At the r2SCAN ΔSCF level, an In atom (with a share of the trapped electrons; neighbours O at 2.18, 2.19, 2.28, 2.31 and 2.52 Å; nearest metal In at 2.91 Å; 1.89 Å from the defect) at an O vacancy holding one H (charge -1; as H on metal; the missing O was bonded to 2 In, 1 Ga and 1 Zn; nearest metals In at 1.8 Å, In at 1.9 Å, In at 2.7 Å, In at 3.3 Å and Ga at 3.6 Å) in amorphous InGaZnO_x (In/Ga/Zn molar ratio 5/1/3) (remark: not checked against measurements; a learned potential made the glass; it may ionize in a larger cell; metals trap two of the electrons, and in HSE06 such forms are almost never as stable as charge +1; without the cell's charged background, about 0.2 eV higher per unit of positive charge) shows a core-level In 3d binding-energy shift (relative to its element's mean in the defect-free film) of -0.37 eV.
At the HSE06 + Boltzmann transport with a constant mean free path level, Y2Ni2Ga in No. 71 (r2SCAN-relaxed structure, a < b < c) (remark: the same calculation in r2SCAN missed its lab check; a component's sign depends on the scattering that is assumed; so anisotropic that a polycrystal's value can lie far from the mean) shows an ordinary weak-field Hall coefficient at 295 K (negative if electron-like) (field along a) of -2.98 ×10⁻¹⁰ m³/C, an ordinary weak-field Hall coefficient at 295 K (negative if electron-like) (field along b) of 3.56 ×10⁻¹⁰ m³/C, an ordinary weak-field Hall coefficient at 295 K (negative if electron-like) (field along c) of 4.35 ×10⁻¹⁰ m³/C and an ordinary weak-field Hall coefficient at 295 K (negative if electron-like) (averaged over directions) of 1.64 ×10⁻¹⁰ m³/C.